Computed values

| compound | space group | system | theory | remark | result |
|---|---|---|---|---|---|
| InGaZnO₄ | #10 | nearest-neighbor Si_Ga–N_O pair, Ga and Zn ordered in rows, charge +2, C1 symmetry, atom: the defect's Si, with 4 O and 1 N as neighbours | r²SCAN | - | largest wavenumber from the one-atom partial Hessian (rest of the lattice frozen) 659 1/cm; Einstein wavenumber along the intermediate principal axis (all other atoms fixed) 644 1/cm; Einstein-oscillator wavenumber ν̃_E for one atom vibrating along its axis of smallest force constant in an otherwise rigid lattice 465 1/cm |
| CaF₂ | #225 | Y_Ca defect, best-case growth conditions for incorporation, μ_Y = 0 eV and μ_Ca = -0.74 eV with the elemental standard states as zero | r2SCAN with HSE06 band edges | not checked against measurements | formation energy E_f of the defect with charge +1 for a Fermi level at the top of the valence band -7.35 eV; formation energy E_f of the defect with charge -1 for a Fermi level at the top of the valence band 10.71 eV; formation energy (EF = Eg/2) -2.63 eV |
| clean RuAl(110) surface | - | W atom (in Cl4W; bonded to 4 Cl, and to 2 Ru and 2 Al of the surface) of reacted WCl6 (split into Cl4W (on Al and Ru) and 2 × Cl (on Al and Ru)), θ = 1.00 nm⁻² | r2SCAN on r2SCAN+rVV10 geometries | other products may be lower | ground-state Bader charge of W 1.52 e; W Bader charge (core-hole state, incl. hole charge) 1.05 e; number of electrons gained by the adsorbate on core-hole formation from Bader analysis, which overestimates the charge transfer 1.29 |
| one N solute atom at a substitutional site 1.9 Å under the FM Co(0001) surface | - | N shifts off the site during geometry optimization | RPBE on rescaled rev-vdW-DF2 geometries | the same calculation in rev-vdW-DF2 missed its lab check on pure metals | reaction energy for substituting N for Co, consuming NH₃(g) and releasing 3/2 H₂(g) and ferromagnetic Co(s) 3.10 eV; solute segregation energy (zero at the corresponding site 4.0 Å deep, negative where this site is more stable) 0.04 eV |